Q: What does r2SCAN ΔSCF on r2SCAN+rVV10 geometries give for a surface Hf atom (bonded to 6 O, and to O of the adsorbate; 2.3 Å below the adsorbate-free surface's top heavy atom; one of 2 alike) beside intact adsorbed butanal on amorphous HfO$_{2}$ with 6.7 OH groups/nm² (at a coverage of 0.84/nm²) (remark: its lab check passed, but had no case like this; one small patch, and a learned potential made the glass; its calibration, in a metal, may not carry over; a bond of the surface opens; less sure for a transition metal in a compound)?
A: The Hf 4f7/2 core ionization energy (relative to the vacuum level of the surface with no adsorbate, calibrated using one experimental peak) is 21.00 eV.

Task: estimate the PBEsol ΔSCF on r2SCAN+rVV10 geometries result for a Hf atom (in Cl2Hf; bonded to 2 Cl, and to 2 O of the surface) of the adsorbed product of the step O-H* + O-HfCl3* → (O)2HfCl2* + HCl (earlier: HfCl4 binds at O-H and loses Cl as HCl) on amorphous SiO$_{2}$ with 4.1 OH groups/nm² (at a coverage of 0.69/nm²) (remark: its lab check passed, but had no case like this; one small patch, and a learned potential made the glass; the surface is metastable, as it has a lower form; its calibration, in a metal, may not carry over; the product may have lower forms; less sure for a transition metal in a compound).
Answer: Hf 4f7/2 core ionization energy (relative to the vacuum level of the surface with no adsorbate, calibrated using one experimental peak) 22.93 eV

Task: estimate the PBEsol ΔSCF on r2SCAN+rVV10 geometries result for a Hf atom (in Cl2Hf; bonded to 2 Cl, and to 4 O of the surface) of the adsorbed product of the step O-H* + O-HfCl3* → (O)2HfCl2* + HCl (earlier: HfCl4 binds at O-H and loses Cl as HCl) on surface-hydroxylated (0001) α-Al$_{2}$O$_{3}$ (areal density of bridging OH = 15.3 nm⁻²) (at a coverage of 0.73/nm²) (remark: its lab check passed, but had no case like this; its calibration, in a metal, may not carry over; the product may have lower forms; less sure for a transition metal in a compound).
Answer: Hf 4f7/2 core ionization energy (relative to the vacuum level of the surface with no adsorbate, calibrated using one experimental peak) 20.18 eV

Task: estimate the r2SCAN ΔSCF on r2SCAN+rVV10 geometries result for a Hf atom (in C9H24HfN3; bonded to 3 N, and to Si of the surface) of the adsorbed product of the step Hf(NEtMe)4 → Hf(NEtMe)3* + NEtMe* on bare Si(100), with buckled dimers (p(2×2)) (coverage 0.85 per nm²) (remark: its lab check passed, but had no case like this; its calibration, in a metal, may not carry over; the product may have lower forms; less sure, as electrons probably drifted into a level that the hole pulls down; less sure for a transition metal in a compound).
Answer: Hf 4f7/2 core ionization energy (relative to the vacuum level of the surface with no adsorbate, calibrated using one experimental peak) 20.87 eV

Task: estimate the PBEsol ΔSCF on r2SCAN+rVV10 geometries result for a Hf atom (bonded to 4 I, and to 2 Si and 2 Ti of the surface) of intact adsorbed HfI4 on pristine C54 TiSi$_{2}$(001) (at a coverage of 0.64/nm²) (remark: its lab check passed, but had no case like this; the thin slab distorts; the surface is metastable, as it has a lower form; its calibration, in a metal, may not carry over; less sure for a transition metal in a compound).
Answer: hafnium 4f7/2 electron binding energy below the Fermi level after calibration against a single experimental peak 15.03 eV